Simulation summary

InGaZnO4 quenched into the amorphous state at 3 K ps⁻¹, O atom (bonded to 3 In and 1 Zn; 3.37 Å from the defect) at an O vacancy holding two H (charge 0; as two H on metals; the missing O was bonded to 2 In and 1 Ga; nearest metals Ga at 1.9 Å, In at 2.0 Å, In at 2.5 Å, Zn at 3.1 Å and Ga at 3.4 Å); DFT (r2SCAN) (remark: such values missed their lab check; a learned potential made the glass); C_Q(¹⁷O): 2.61 MHz; EFG asymmetry parameter η: 0.76